Computed values

Q: What does r²SCAN+rVV10 give for IrRuO5 (P21/c, monoclinic)?
A: The average volume per atom is 10.7 Å3/atom.

Q: What does r²SCAN+U give for AlMo2B3O9 (C2/c, monoclinic)?
A: The average volume per atom is 9.4 Å3/atom.